* LaPdCuLi (space group R3m), +3.6% shear strain between [11-20] and [1-100]: vdW-DF2 N(E) within ~0.2 eV of E_F 0.494 states/eV per atom, average band velocity magnitude at E_F 4.298 10⁵ m/s
* Sc3As2Se (space group P-3m1, trigonal), +1.5% uniaxial strain along [11-20]: DFT-PBEsol N(E) within ~0.2 eV of E_F 0.286 states/eV per atom, E_strain 1.684 meV/atom, σ_uniaxial (tensile > 0) 1.921 GPa
* ZrSiSe (space group P4/nmm): DFT-PBEsol lattice parameter a 3.603 Å, lattice parameter c 8.311 Å, crystal density 6.105 g/cm^3, average nearest-neighbor distance 2.676 Å; vs observed: a = 3.623 Å (tetragonal), density 5.98 g/cm³ (tetragonal, X-ray density)
* hexaiodobenzene (periodobenzene), -2.25% biaxial strain in the (001) plane: TPSSh calculated VBM–CBM gap 1.83 eV